CdSnSbP(11-1) slab in Cc, terminated by a half-occupied layer of Sb, with Sn, Sb and Sn beneath, from the bulk band edges by DFT-HSE06 -> electron affinity 3.9 eV
ZrNb3O6(21-34) slab in R-3, ZrNb3O6-terminated, with ZrNb3O6 beneath, from the bulk band edges by DFT-r2SCAN -> electron affinity 2.8 eV